an O vacancy near the interface of SiO2 on the polar faces of Al0.25Ga0.75N, 1.4 Å into the amorphous SiO2 from interface 1, the metal face, (0001), of Al0.25Ga0.75N against SiO2, at a site bonded to 1 Ga + 2 Si
functional: r2SCAN meta-GGA
remark: one site in one model; one charge is only metastable; includes a wider rearrangement of the stack; not converged with the cell's size; the same calculation in HSE06 missed its lab check
defect transition level (0/-1) above EV of Al0.25Ga0.75N: 3.06 eV

O vacancy with 2 N in place of 2 O beside it near the interface of Al2O3 on Al0.25Ga0.75N(0001), interface 1 between Al0.25Ga0.75N (Ga face, (0001)) and amorphous Al2O3, 0.8 Å into the Al2O3
functional: TASK
remark: one site in one model; one charge is only metastable; the glass itself may hold the carrier; the same calculation in HSE06 missed its lab check
defect transition level (+4/+3) above EV of Al0.25Ga0.75N: -0.61 eV
defect transition level (+3/+1) above EV of Al0.25Ga0.75N: -0.24 eV
defect transition level (+2/+1) above EV of Al0.25Ga0.75N: -0.55 eV

twofold-coordinated N with a dangling bond (bonded to two Si) near Si3N4/Al0.25Ga0.75N interfaces on polar Al0.25Ga0.75N faces, interface 2 between Al0.25Ga0.75N (N face, (000-1)) and amorphous Si3N4, 1.8 Å into the Si3N4
functional: HISS
remark: one site in one model; the same calculation in HSE06 missed its lab check
defect transition level (0/-1) above EV of Al0.25Ga0.75N: 2.09 eV